{"compound": "CuP2Y", "space_group": "P4/nmm", "method": "DFT-r2SCAN", "remark": "has imaginary modes", "min. phonon freq. (imag. as negative) [cm⁻¹]": -195, "maximum phonon frequency [cm⁻¹]": 343}
{"compound": "Al12LaO19", "space_group": "P63mc", "method": "DFT-r2SCAN", "remark": "has imaginary modes", "min. phonon freq. (imag. as negative) [cm⁻¹]": -406}
{"compound": "zircon-type CrNdO4", "method": "r2SCAN+U", "remark": "has imaginary modes", "min. phonon freq. (imag. as negative) [cm⁻¹]": -126, "maximum phonon frequency [cm⁻¹]": 956, "ωLO,max at Γ [cm⁻¹]": 945}
{"compound": "Nd2NiO4", "space_group": "Cmce", "method": "r2SCAN+U", "remark": "has imaginary modes", "min. phonon freq. (imag. as negative) [cm⁻¹]": -47, "maximum phonon frequency [cm⁻¹]": 712}
{"compound": "Hf5Al3", "space_group": "P63/mcm", "method": "DFT-r2SCAN", "remark": "has imaginary modes", "min. phonon freq. (imag. as negative) [cm⁻¹]": -47, "maximum phonon frequency [cm⁻¹]": 361}
{"compound": "Ba2F8Zn", "space_group": "C2/m", "method": "DFT-r2SCAN", "remark": "has imaginary modes", "min. phonon freq. (imag. as negative) [cm⁻¹]": -96, "maximum phonon frequency [cm⁻¹]": 560, "ωLO,max at Γ [cm⁻¹]": 558}
{"compound": "Ag2Au3S3", "space_group": "C2", "method": "r2SCAN+rVV10", "remark": "has imaginary modes", "min. phonon freq. (imag. as negative) [cm⁻¹]": -27, "maximum phonon frequency [cm⁻¹]": 399}
{"compound": "MnO8Sr4Ta", "space_group": "Cmmm", "method": "r2SCAN+U", "remark": "has imaginary modes", "min. phonon freq. (imag. as negative) [cm⁻¹]": -94, "maximum phonon frequency [cm⁻¹]": 841}